First-principles data

ZrPt3 in P63/mmc, (0001) surface by r2SCAN → r²SCAN adsorption energy of O 0.17 eV, ΔE_ads(CO) at the r²SCAN level -1.46 eV, r2SCAN adsorption energy of O relative to that of CO 1.63 eV
PtPdCo2 in #123, (1 1 1) facet, slab: large by r2SCAN → r²SCAN adsorption energy of O 0.03 eV
AlFe7 in #139, (0 0 1) facet by r2SCAN → r²SCAN adsorption energy of O -1.19 eV
PdNi8 in #139, (3 0 1) facet by r2SCAN → r²SCAN adsorption energy of O 0.04 eV
CuTi24Hf8C20S16 in #156, (0001) facet, slab: large by r2SCAN → r²SCAN adsorption energy of O 2.07 eV
Ni15Mn2La2 in #166, (10-11) facet by r2SCAN → r²SCAN adsorption energy of O -1.19 eV
AgS2 in Pnnm, (010) surface, slab: large by r2SCAN → r²SCAN adsorption energy of O 1.50 eV, ΔE_ads(OH) at the r²SCAN level 0.93 eV, r2SCAN adsorption energy of O relative to that of OH 0.57 eV
Ti7C6N in #148, (3-2-12) facet, slab: large by r2SCAN → r²SCAN adsorption energy of O -0.04 eV
Mo3Al2C in P4132, (110) surface by r2SCAN → r²SCAN adsorption energy of O -1.61 eV, r²SCAN adsorption energy of C 1.73 eV, r²SCAN adsorption energy difference ΔE_C* − ΔE_O* 3.34 eV
Pt4Co4Fe in #12, (0 0 1) facet, slab: large by r2SCAN → r²SCAN adsorption energy of O 1.30 eV
Pd6B in #70 by r2SCAN (remark: −0.31 eV on another face) → r²SCAN adsorption energy of O 1.27 eV
Ag15CuPt8 in #8, (0 0 1) facet, slab: large by r2SCAN → r²SCAN adsorption energy of O 1.27 eV, ΔE_ads(OH) at the r²SCAN level 0.52 eV, r2SCAN adsorption energy of O relative to that of OH 0.75 eV